Calculated properties

Task: estimate the DD-r²SCAN result for a S_Si center in 4H-SiC (at the k site of Si, total magnetic moment 0 μ_B for q = +2 and 1 μ_B for q = +1) (remark: the same atoms are lower as another defect; such values missed their lab check).
Answer: PL band width W(0 K) for hole capture by the +1 state 0.50 eV